DFT results

RbFeCl3 in Amm2
functional: PBE
magnetic moment: 0.00 μB/atom